BiSbSe2S (space group R3m)
functional: r2SCAN+D3(BJ)
hole mass (harmonic mean over directions): 0.293 m_e

InGa2AlO6 (space group R3)
functional: r2SCAN+rVV10
remark: doubtful
hole mass (harmonic mean over directions): 1.595 m_e

Sb2Se2Te (space group R-3m, rhombohedral), freestanding sheet, 1 monolayer
functional: WC
hole mass (harmonic mean over directions): 0.690 m_e

Mg14SiGeN12 (space group I222)
functional: PBE
hole mass (harmonic mean over directions): 1.216 m_e
energy of mixing from Mg7SiN6 and Mg7GeN6 in the Ibam structure: 1.919 meV/atom

CsKH2F4 (space group I422)
functional: PBEsol
hole mass (harmonic mean over directions): 2.916 m_e

FeOCl-type HfNCl, freestanding sheet, 1 monolayer
functional: optB88-vdW
hole mass (harmonic mean over directions): 0.416 m_e

Mg6SbPAs2 (space group Fmm2)
functional: PBEsol
remark: doubtful
hole mass (harmonic mean over directions): 0.537 m_e

NaLiTaNbO6 (space group C2)
functional: PBEsol
hole mass (harmonic mean over directions): 1.881 m_e

HfSSe (space group Cm, monoclinic), freestanding sheet, 2 layers thick
functional: PBE
hole mass (harmonic mean over directions): 0.216 m_e

MgSiO3 (space group C2/m, monoclinic)
functional: PBE
hole mass (harmonic mean over directions): 2.775 m_e
shear modulus (Hill average): 77.29 GPa
Young's modulus (Hill average): 189.7 GPa
Poisson's ratio (Hill average): 0.227
longitudinal speed of sound in a polycrystal: 8.253 km/s
measured: MgSiO3 (enstatite, Pbca): Poisson's ratio 0.22; MgSiO3 (perovskite, Pnma): shear modulus 177 GPa (298 K, Brillouin scattering), longitudinal speed of sound 11.1 km/s (298 K); MgSiO3 (phase not stated): Young's modulus 90 GPa (ceramic)

W2Se3S (space group Cm), sheet, 1 layer
functional: optB88-vdW
hole mass (harmonic mean over directions): 0.464 m_e

LaOI (space group P4/nmm, tetragonal)
functional: vdW-DF-cx
hole mass (harmonic mean over directions): 0.708 m_e

NaLiTa2O6 (sodium lithium tantalum oxide) (space group R3, rhombohedral)
functional: PBEsol
remark: doubtful
hole mass (harmonic mean over directions): 2.124 m_e

BaSrZrTiO6 (space group Pmmm, orthorhombic)
functional: PBE+rVV10L
hole mass (harmonic mean over directions): 1.238 m_e

Cu2WS2Se2 (space group Fmm2, orthorhombic)
functional: LDA
hole mass (harmonic mean over directions): 0.662 m_e

ScInSi2O7 (space group C2, monoclinic)
functional: PBE
hole mass (harmonic mean over directions): 2.434 m_e
shear modulus (Hill average): 65.20 GPa
Young's modulus (Hill average): 171.3 GPa